DFT results

With r2SCAN meta-GGA, we obtain for Mg3RhPd2In3 (space group P-62m) a width of the hyperbolic frequency range of 0.00 eV and an avg. Im ε_inter for λ from 800 to 2500 nm of 36. With r²SCAN+rVV10, we obtain for C9H14CuF3O3S (space group P-1) an average Bader charge of Cu of 0.80 e, an average Bader charge of H of 0.01 e, an average Bader charge of C of 0.19 e, an average Bader charge of O of -1.38 e, an average Bader charge of S of 3.45 e and an average Bader charge of F of -0.67 e.